DFT results

Mo on W's site beside O on Se's site in free-standing monolayer 2H-WSe2 by HSE06 (remark: such values missed their lab check) -> trap level E_t − E_v (0/-) 2.18 eV, trap depth E_c − E_t (0/-) -0.10 eV, absolute (0/-1) transition level (vacuum level = 0) -3.30 eV
wurtzite GaN [P6_3mc], interstitial Pt, net magnetization 1 μB (q = +1), 0 μB (q = 0) by DD-r²SCAN (remark: such values missed their lab check) -> vertical emission energy for recombination of a conduction band electron with the defect in charge state +1 1.49 eV, vertical optical transition energy for electron ionization at q = 0 2.89 eV, vertical emission energy for recombination of a valence band hole with the defect in charge state 0 0.80 eV, Franck-Condon photoionization energy for hole release from charge +1 2.20 eV